DFT results

* TaZrCSi (No. 160): SevenNet-0 (machine-learned potential) Hill shear modulus 67.17 GPa, E_VRH 177.7 GPa, C11 248.7 GPa, C12 109.5 GPa, C13 135.6 GPa, C33 249.2 GPa
* ordered Na0.5Li0.5NbO3 (No. 146), +1.5% biaxial strain parallel to (11-20), zero out-of-plane strain: PBEsol nearest-neighbor distance averaged over all atoms 1.956 angstrom, shortest bond length from Nb to its first coordination sphere 1.878 angstrom, maximum first-shell Nb–neighbour separation r_max 2.160 angstrom
* Cd3SeTe2 (No. 21), -4.5% biaxial strain parallel to (100), zero out-of-plane strain: r²SCAN nearest-neighbor distance averaged over all atoms 2.697 angstrom, shortest bond length from Se to its first coordination sphere 2.638 angstrom, maximum first-shell Se–neighbour separation r_max 2.638 angstrom
* ordered Sn0.5Ge0.5 (No. 12), +4.5% (010) biaxial strain: PBEsol (remark: without LO-TO splitting) highest-frequency Γ mode without LO–TO splitting 165 cm-1
* tungsten sulfide WS3 (No. 129): PBEsol (remark: doubtful) wavenumber of the lowest-lying optical phonon at the Brillouin zone centre (negative if imaginary) -94.09 cm-1
* cadmium silicide Cd7Si (No. 123): r²SCAN (remark: doubtful) D(E) averaged from about 0.2 eV below to about 0.2 eV above E_F 0.367 states/eV per atom
* ordered Na0.5Li0.5C (No. 44), +1% (010) biaxial strain: PBE+D4 hole eff. mass (directional harmonic avg.) 1.710 m0, strain energy 0.474 meV/atom, average in-plane stress (tensile positive) 0.490 GPa
* rock-salt ZnO (No. 225), -3% biaxial strain parallel to (110), zero out-of-plane strain: PBE ε_s 21.2; vs expt.: unstrained ZnO (P63mc): static permittivity 9.26
* Cs2NaInCl6 (Fm-3m), -0.8% biaxial strain in the (001) plane: PBEsol (remark: doubtful) hole eff. mass (directional harmonic avg.) 1.549 m0
* ordered Mg0.75Zn0.25O (No. 65): rigid-ion Morse (force field) average volume per atom 9.4 Å³/atom
* strontium hafnium tin oxide Sr3HfSn2O9 (No. 123), same cell size and shape as Sr3HfTi2O9: r²SCAN electron effective mass 0.33 m0
* ScAgBr4 (P2/m), -1.6% uniaxial strain along [001]: PBE+D3(BJ) (remark: doubtful) electron effective mass 1.51 m0